Computed values

We ran DFT (PBEsol) on Ge2SeS3 [P1, triclinic] and found that its ρ is 3.346 g/cm3, its average nearest-neighbor distance is 2.254 Å, its lattice parameter a is 6.845 Å, its lattice parameter b is 6.999 Å, its c lattice constant is 11.92 Å and its average distance from Se to its 2 nearest neighbors is 2.369 Å.
We ran DFT (PBEsol) on a CoNiCu(100) slab [Imm2, orthorhombic] (6.2 Å film) and found that its total magnetic moment per atom is 0.80 μB per atom.
We ran DFT (PBE) on a neutral Al vacancy in MgAl2 [I4/mmm] (27-atom cell) and found that its DOS within ~0.4 eV of EF is 0.433 states/eV per atom.
We ran DFT (PBE) on MgCdSn2O6 [Cm, monoclinic] and found that its lattice parameter a is 11.82 Å, its lattice parameter b is 3.271 Å and its c lattice constant is 7.412 Å.